HSE06 predicts that HfCSi<sub>4</sub>N<sub>8</sub> (#6) has a calculated electronic band gap of 3.09 eV.

HSE06 predicts that PbZrN<sub>2</sub> (#156) has a calculated electronic band gap of 1.60 eV.